[PBEsol] antipolar orthorhombic (Pbca) Hf0.5Zr0.5O2 with Sc on 6.25% of cation sites, compensating vacancies on 1.56% and uncompensated vacancies on 1.56% of O sites, zero external stress, random alloy modelled by one Hf15Zr15Sc2O62 SQS (remark: not checked against measurements): smallest pseudocubic lattice constant = 5.008 Å, b_pc (a_pc ≤ b_pc ≤ c_pc) = 5.057 Å, longest pseudocubic lattice parameter = 5.223 Å
[r2SCAN+rVV10] P42/nmc-phase ZrO2 whose cation sites are 3.12% Ba and whose O sites are 1.56% vacant, the vacancies compensating the dopant, in-plane lattice fixed to the polar phase's (111) plane at -1% biaxial strain, most stable orientation of this phase, one Zr31BaO63 special quasirandom structure (remark: not checked against measurements): smallest pseudocubic lattice constant = 5.100 Å, b_pc (a_pc ≤ b_pc ≤ c_pc) = 5.104 Å, longest pseudocubic lattice parameter = 5.216 Å
[HSE06] O-deficient, Sb-doped monoclinic ZrO2 (P21/c), 6.25% of cation sites holding Sb and 1.56% of O sites empty for charge neutrality, zero external stress, random alloy modelled by one Zr30Sb2O63 SQS (remark: not checked against measurements): smallest pseudocubic lattice constant = 5.163 Å, b_pc (a_pc ≤ b_pc ≤ c_pc) = 5.224 Å, longest pseudocubic lattice parameter = 5.337 Å
[r2SCAN] HfO2, orthorhombic, space group Pbcn (No. 60), on a (001) polar-phase template at -2% epitaxial strain, each phase in its own minimum-energy orientation (remark: not checked against measurements): smallest pseudocubic lattice constant = 4.929 Å, b_pc (a_pc ≤ b_pc ≤ c_pc) = 5.142 Å, longest pseudocubic lattice parameter = 5.750 Å